dehydrated amorphous SiO2 with strained, exposed Si sites and 1.4 free OH/nm², C atom (in C3H8N; bonded to 3 H and N; one of 2 alike) of reacted Hf(NEtMe)4 (split into C6H16HfN2 (on O and Si) and 2 × C3H8N (on Si)), θ = 0.69 nm⁻² by r2SCAN ΔSCF on r2SCAN+rVV10 geometries (remark: not checked against measurements; one small patch, and a learned potential made the glass; the surface is metastable, as it has a lower form; other products may be lower) -> C 1s CLS referenced to C bonded to 3 H and N in free Hf(NMeEt)4, average of 4 like atoms 0.11 eV, initial-state contribution to the C 1s core-level binding-energy shift relative to C bonded to 3 H and N in gaseous Hf(NEtMe)4, averaged over 4 such atoms 0.63 eV, C 1s CLS final-state contribution (ref. C bonded to 3 H and N, gaseous Hf(NEtMe)4, mean over 4 such atoms) -0.52 eV
4H-CSi in P63mc, No. 186, C(i)–Ti(Si) center, 4H polytype, charge 0, on the Si site with 4 C at 1.88 to 1.89 Å and the C site with 4 Si at 1.89 Å, atom: C with 3 Si at 1.83 Å and 1 Ti at 2.06 Å, 2.1 Å from the defect by HSE06 ΔSCF on r2SCAN geometries (remark: such values missed their lab check) -> C 1s BE shift referenced to the same crystallographic site in the pristine host -1.04 eV, C 1s core-level shift with respect to the site-averaged pristine bulk value -1.06 eV
F-terminated monoclinic HfO2(001) (7.6 bridging F/nm²), C atom (bonded to 3 H and Si, and to Hf of the surface) of intact adsorbed SiMe3(NHSiMe3), θ = 0.95 nm⁻² by HSE06 ΔSCF on r2SCAN+rVV10 geometries (remark: not checked against measurements; one of several forms of this termination; the surface is metastable, as it has a lower form) -> core-level C 1s binding-energy shift (relative to C bonded to 3 H and Si in gaseous SiMe3(NHSiMe3)) 0.00 eV
bare (0001) surface of α-Al2O3, C atom (bonded to 3 H and Si; one of 6 alike) of intact adsorbed SiMe3(NHSiMe3), θ = 0.73 nm⁻² by HSE06 ΔSCF on r2SCAN+rVV10 geometries (remark: not checked against measurements) -> core-level C 1s binding-energy shift (relative to C bonded to 3 H and Si in gaseous SiMe3(NHSiMe3)) -0.32 eV